PBE0 predicts that Cs3Sn2I7 (I4/mmm, no. 139) has a volume per atom of 51.2 A^3/atom.